Simulation summary

Compound	System	Functional	Remark	Mean ICOHP per H–O bond, added H with 1 O neighbours [eV]	⟨ICOBI⟩(H–O), added H, CN_O = 1
initially bare hexagonal La2O3(0001), after adsorbing 5.8 HCl per nm²	1.20 nm² cell	r²SCAN+rVV10	a rebuilt layer, which a real surface needn't reach; from a provisional projection	-9.40	0.76